MoI4 + Zn(C2H5)2 → Mo(C2H5)I3 + Zn(C2H5)I ligand-exchange transition state in the gas phase, triplet pathway by ωB97X-D3(BJ) => d(Mo–I) of the breaking bond 2.60 Å, Mo–I Mayer BO (bond being broken) 1.10, d(Zn–C) of the breaking bond 2.13 Å, Zn–C Mayer BO (bond being broken) 0.56, interatomic distance R(Mo-C) of the incipient bond 2.46 Å, Mayer's bond order for the nascent molybdenum-carbon bond 0.47
gas-phase protolysis MoH2(EtCp)2 + HI → MoH2(EtCp)I + EtCpH, EtCpH: 1-ethylcyclopentadiene by ωB97X-D3(BJ) => d(Mo–I) of the new bond in the first product 2.58 Å, Mayer bond index for the Mo-I bond formed in the first product 1.05, partial atomic charge (Hirshfeld) on Mo in product 1 0.35 e, r(H–C) for the bond formed in the second product 1.11 Å, Mayer's bond order for the new hydrogen-carbon bond in the second-listed product 0.92